compound & space group & case & theory & remark & result \\
\hline
amorphous In-Ga-Zn oxide (In:Ga:Zn = 4:1:1) & - & In atom (neighbours O at 2.09, 2.09, 2.11, 2.24, 2.30 and 2.51 Å; nearest metal Zn at 3.23 Å; 2.45 Å from the defect) at interstitial H (charge 0; as H on metal; nearest metals Zn at 1.7 Å, In at 2.5 Å, In at 2.7 Å, Zn at 2.9 Å and In at 3.1 Å) & HSE06 on r2SCAN geometries & a learned potential made the glass; the structure isn't a minimum in HSE06; this method's Ga and In couplings were 30 to 70% too small in two measured radicals; the isotropic part lacks core polarization; this form is never the stable one in HSE06 & isotropic ¹¹⁵In hyperfine coupling -108 MHz; principal ¹¹⁵In hyperfine value (smallest in size) -105 MHz; principal ¹¹⁵In hyperfine value (middle in size) -108 MHz; principal ¹¹⁵In hyperfine value (largest in size) -112 MHz \\
alpha-quartz SiO2 & P3221 & F on O's site next to Mg on Si's site, charge -1, atom: Mg with 3 O at 1.84 to 1.86 Å and 1 F at 2.04 Å, part of the defect & r2SCAN ΔSCF & such values missed their lab check, which had only other elements; the frozen core may make Mg's shifts 10 to 20% too large & core-level Mg 2p binding-energy shift (relative to Mg on Si's site at charge -2) 1.88 eV; initial-state part of the Mg 2p shift (relative to Mg on Si's site at charge -2) 1.78 eV; final-state (screening) part of the Mg 2p shift (relative to Mg on Si's site at charge -2) 0.10 eV \\
clean W(110) surface & - & MoCl5 adsorbed on a full inhibitor layer of pentanenitrile (bound by BuCN → C5H8N* + ½ H2; 2.7 per nm²), 1.48 nm² cell & rev-vdW-DF2//r2SCAN+rVV10 & not checked against measurements & molecular adsorption energy (negative if bound) -1.54 eV \\
the reaction Mo(NH2)Cl3* + H* → Mo(NH2)Cl2* + HCl* on Mo/N-terminated β-Mo2N(001) & - & - & rev-vdW-DF2 & this method puts whole depositions too far uphill & reaction energy (each species adsorbed separately) 2.15 eV \\
boron-assisted abstraction MoO₂Br₂* + B* → MoO₂Br* + BBr* on Mo(110) precovered with 23.2 B per nm² & - & 1.12 nm² cell & RPBE//rev-vdW-DF2 & only an estimate, as no saddle converged & activation barrier from the separately adsorbed reactants 0.68 eV \\
Si(100)-(2×1) slab fully H-capped at the dimers, one H per dimer atom & - & etch step (*Si)SiCl3 + Cl(g) → *Si• + SiCl4(g) (Cl• breaking the last Si-Si back bond; once the site has reacted with 2 HCl), 1.18 nm² cell & rev-vdW-DF2//r2SCAN+rVV10 & r2SCAN+rVV10 missed its lab check on barriers; a barrierless path may exist; its electronic state is in doubt; semilocal DFT tends to lower or remove radicals' barriers; the saddle covers only a later part of the step; the saddle covers only part of the step & reverse barrier (from the adsorbed products) 1.32 eV \\
halfway point of 1/6[112̄] slip on the (111) plane in random fcc Au₀.₉₁₇Pd₀.₀₈₃ & - & without segregation & RPBE on r2SCAN geometries & not checked against measurements & generalized stacking fault energy 81.4 mJ/m² \\
near-interface N dangling bond back-bonded to three Ga atoms in Al₂SiO₅/GaN(0001) & - & 1.1 Å into the GaN from interface 2, the N face, (000-1), of GaN against Al2SiO5, total charge 0, reaction: among the atoms of N• + H2, a step that breaks N-H and forms N-H & LC-ωPBE + transition-state theory with a kT/h prefactor & one path at one site in one model; a more direct path may be much lower; the dangling bond's spin starts on another atom; not checked against measurements & log10 of the zero-point-corrected forward rate per second (at 125 °C) 3.0; log10 of the zero-point-corrected forward rate per second (at 400 °C) 7.3; log10 of the zero-point-corrected reverse rate per second (at 125 °C) 3.0; log10 of the zero-point-corrected reverse rate per second (at 400 °C) 7.3 \\
RuOF4 adsorbed on Ru(0001) & - & - & RPBE//rev-vdW-DF2 & the same calculation in rev-vdW-DF2 missed its lab check on binding energies & harmonic free energy of adsorption at 10 Pa (200 °C) -1.65 eV; harmonic free energy of adsorption at 10 Pa (300 °C) -1.38 eV; harmonic free energy of adsorption at 10 Pa (400 °C) -1.11 eV \\
gas-phase dissociation SnMe2(OH)2⁺ → SnMe(OH)2 + CH3⁺ & - & - & ωB97M-V//ωB97X-D3(BJ) & not checked against measurements & dissociation energy at 0 K 3.08 eV \\
scission of SiCl₃F* into SiCl₃* and F* on the (100) face of the δ phase of Ni₂Si terminated by Ni (axes b < a < c) & - & - & RPBE//rev-vdW-DF2 & not checked against measurements & reaction energy (each species adsorbed separately) -0.29 eV \\
amorphous In-Zn oxide (In:Zn = 1:3) & - & O atom (bonded to 1 In and 3 Zn; 3.39 Å from the defect) at an O vacancy holding two H (charge +2; as one H on metal and a hydroxyl; the missing O was bonded to 3 In and 1 Zn; nearest metals Zn at 2.1 Å, In at 2.1 Å, In at 2.2 Å, In at 2.7 Å and Zn at 2.8 Å) & LAK on r2SCAN geometries & such values missed their lab check; a learned potential made the glass & quadrupole coupling C_Q of ¹⁷O 2.05 MHz \\
amorphous Si₄₀C₄₄H₆₀ (SiC:H, [H] = 42 at.%) & - & reaction Si-H + NH3 → Si-NH2 + H2 of one molecule with one Si-H bond, at one 1.49 Å bond picked as typical, with the attacked Si bonded to 1 H, 2 C and 1 Si, and the leaving H to 1 Si & r2SCAN on r2SCAN+rVV10 geometries & not checked against measurements; the glass is a bond-switching model & energy of the molecule beside the bond before it reacts (relative to the free gas and the empty glass) 0.11 eV \\
clean TiN(100) surface & - & MoO2Cl2 adsorbed on a full inhibitor layer of 1,2,4-triazole (bound by triazole → C2H2N3* + ½ H2; 5.6 per nm²), 1.78 nm² cell, gas at 10 Pa & transition-state theory on r2SCAN+rVV10 & not checked against measurements; with estimated vibrations & log10 of the equilibrium fractional coverage by the intact molecule, ignoring reactions (400 °C) -8.1 \\
a-InGaZnO (In:Ga:Zn = 1:3:2) & - & Zn atom (with a share of the trapped electrons; neighbours O at 1.92, 1.92 and 1.98 Å; nearest metal Ga at 2.51 Å; 4.36 Å from the defect) at an O vacancy holding one H (charge -1; as H on metal; the missing O was bonded to 2 In, 1 Ga and 1 Zn; nearest metals In at 2.0 Å, In at 2.2 Å, Ga at 2.2 Å, Zn at 2.3 Å and Ga at 3.5 Å) & r²SCAN & a learned potential made the glass; metals trap two of the electrons, and in HSE06 such forms are almost never as stable as charge +1 & gain of s electrons in the atom's sphere (relative to the same atom without the defect) 0.07 \\
Pt₂Ta & #63 & r2SCAN structure, axes c < b < a & r²SCAN & - & ballistic conductance per area (across the (111) plane) 0.475 ×10¹⁵ S/m² \\
parallel bilayer of HfS2 on H-MoTe2 sliding from AbA BcA to AbA CaB stacking & - & sites lettered from the bottom, anions in capitals, strained to a common lattice & r2SCAN+rVV10 & not checked against measurements; rough, as the gap is nearly or fully closed & change in the electrostatic potential step (vacuum above minus below) 21.8 mV; switchable 2D polarization (half the magnitude of the change in the vertical dipole per area) 0.096 pC/m; interlayer binding energy (in AbA BcA stacking) 19.74 meV/Å²; sliding barrier (out of AbA BcA stacking) 29.33 meV per unit cell; sliding barrier per area (out of AbA BcA stacking) 2.642 meV/Å²; sliding barrier (out of AbA CaB stacking) 2.55 meV per unit cell \\
one Si atom on free-standing monovacancy (V_C) graphene & - & - & rev-vdW-DF2 on r2SCAN+rVV10 geometries & r2SCAN+rVV10 missed the one such barrier measured; only between two bound sites, not for getting free; partly strain, at r2SCAN+rVV10's lattice constant & barrier to pass through the sheet from where it lands 0.98 eV \\
O-site Cl dopant in amorphous InGaZnO (In/Ga/Zn = 5/1/6) & - & mean over sites, Fermi level at the conduction band minimum, against ½Cl2 and ½O2 & r²SCAN & a learned potential made the glass; not checked against measurements; some sites trap no further electrons & formation energy (charge +1) 1.06 eV \\
the gas-phase dissociative electron attachment e⁻ + RhHF2 → RhF2 + H⁻ & - & - & CCSD(T)//ωB97X-D3(BJ) & not checked against measurements & thermochemical threshold energy at 0 K 1.39 eV \\
amorphous phase of Ga₂O₃ & - & one H2O molecule, at one cell's lowest site, centred 2.24 Å from the nearest atom of the undisturbed glass, closest contact H to O 1.68 Å & r2SCAN+rVV10 & not checked against measurements; a learned potential made the glass; for the intact gas, which may also react with the glass & solution energy (from the free gas, negative if bound) -0.45 eV; zero-point correction to the solution energy 0.12 eV \\
a shorted capacitor of tetragonal (P4mm) PbTiO3 (001) between Pt(001) electrodes & - & 17 cation planes thick, ending in TiO2, fcc Pt strained to fit the film, abrupt single-domain model, with Hf in place of all the outermost cations at its top interface, polarized away from the top interface, at the interface that the polarization points away from & r2SCAN+rVV10 & not checked against measurements & areal density of contacts from the film's O to the electrode's Pt 13.3 per nm²; shortest length of contacts from the film's O to the electrode's Pt 2.09 Å; mean length of contacts from the film's O to the electrode's Pt 2.09 Å; areal density of contacts from the film's Hf to the electrode's Pt 26.6 per nm²; shortest length of contacts from the film's Hf to the electrode's Pt 3.26 Å; mean length of contacts from the film's Hf to the electrode's Pt 3.26 Å \\
Ti & #194 & Se_Ti at the (0001) I2 stacking fault & r²SCAN & this method probably overstates the magnetism & distance from Se to its nearest atom (on the site nearest the fault plane) 2.844 Å; distance from Se to its nearest atom (far from the fault) 2.855 Å; relaxation volume (far from the fault) -4.8 Å³ \\
reaction MoClBr(g) + e⁻ → MoCl⁺(g) + Br(g) + 2e⁻ & - & - & PBE0-D3(BJ)//ωB97X-D3(BJ) & not checked against measurements & thermochemical threshold energy at 0 K 11.46 eV \\